crystal	symmetry	system	observed	functional	remark	result
cubic WO3	-	V_W⁰, supercell size: 32 atoms	-	DFT (PBE)	-	total spin moment per cell 6.001 μ_B; highest spin magnetic moment among all atomic sites 0.698 μ_B
GeHfO4	Cmmm, no. 65	(100) facet, 6.6 Å thick	-	WC	-	IP 8.1 eV
ordered Mg0.25Cd0.75S0.25Se0.75	R3m, no. 160	-	-	DFT (PBEsol)	-	softest optical mode frequency at q = 0 (negative if unstable) 28.56 cm-1
W	-	(110) film, about 11 Å thick, with Ag for the outermost W	-	DFT (PBE)	-	electronic density of states near the Fermi level (within about 0.2 eV) 0.667 states/eV per atom
ilmenite NaSbO3	-	(10-11) facet, 4.5 Å thick	bulk NaSbO3 (ilmenite, R-3): band gap 3.6 eV	PBE0@PBE	-	calculated lowest direct band-gap energy E_dir 4.803 eV
Mo3S5Se	Cm, no. 8	freestanding sheet, N = 2 layers	-	PBE+D3(BJ)	doubtful	CBM depth below vacuum 4.4 eV
ordered Sn0.75Ge0.25O2	Immm, no. 71	Bi_Sn (site 2 of 2), on 1 of 6 sublattice sites	-	DFT (PBEsol)	doubtful	total spin moment per cell 0.089 μ_B; highest spin magnetic moment among all atomic sites 0.017 μ_B
AlInNSb	R3m, no. 160	-	-	PET-OMAD-S (machine-learned potential)	-	atomic volume 21 Å^3/atom
CeAsS	P4/nmm, no. 129	(100) facet, 5.9 Å thick	-	DFT (PBE)	-	electronic density of states near the Fermi level (within about 0.2 eV) 1.450 states/eV per atom; near-EF spin polarization 83.44 %; highest spin magnetic moment among all atomic sites 0.417 μ_B
ordered SrHf0.5Zr0.5O3	I4/m, no. 87	(100) facet, 5.8 Å thick	-	r2SCAN meta-GGA	-	calculated lowest direct band-gap energy E_dir 4.307 eV
Mo2TaW3B2P2	Pm, no. 6	-	-	DFT (PBEsol)	-	formation energy per atom -0.3 eV/atom
intermetallic Cu2Al3	P-3m1, no. 164	(10-10) facet, 3.6 Å thick	-	DFT (PBE)	-	⟨dNN⟩ 2.513 Å; z_max − z_min of the slab's atomic positions 2.386 Å; separation of the closest pair of atoms 2.512 Å
NbSiC2	P63mc, no. 186	As_C (next to 3 Nb and 1 Si), on 1 of 16 sublattice sites	-	DFT (PBE)	doubtful: it includes the strain energy of another functional's geometry	substitution energy 1.3 eV
3C-SiC	F-43m, no. 216	(110) facet, 12.4 Å slab, dangling bonds saturated with H	-	r2SCAN meta-GGA	-	IP 5.3 eV
PdNiGe (palladium nickel germanide)	P4/nmm, no. 129	-	-	DFT (PBEsol)	-	atomic volume 13 Å^3/atom
intermetallic TaW	Cmmm, no. 65	(010) facet, 13.9 Å thick	-	DFT (PBE)	-	⟨dNN⟩ 2.762 Å; z_max − z_min of the slab's atomic positions 11.56 Å; separation of the closest pair of atoms 2.702 Å